First-principles data

oxygen vacancy with incorporated hydrogen near the interface between amorphous Al₂O₃ and the amorphous InGaZnO₄ beneath it, 5.1 Å into the a-Al₂O₃ from interface 1; HSE06 (remark: one site in one model; not checked against measurements); H binding energy at fixed charge state q = +1 (free-atom reference, positive = bound): 3.86 eV
Sn on Ga's site with added H near the interface of amorphous SiO2 on amorphous InGaZnO4 (model 2), 2.5 Å into the amorphous InGaZnO4 from interface 1; r2SCAN (remark: one site in one model; includes a wider rearrangement of the stack; not checked against measurements); detachment energy of hydrogen as a free atom when the Fermi level lies at the valence band edge of amorphous InGaZnO₄: 4.16 eV; detachment energy of hydrogen as a free atom when the Fermi level lies at midgap of amorphous InGaZnO₄: 3.40 eV; energy released on binding a free H atom, with the Fermi level at the conduction-band minimum of amorphous InGaZnO₄: 2.65 eV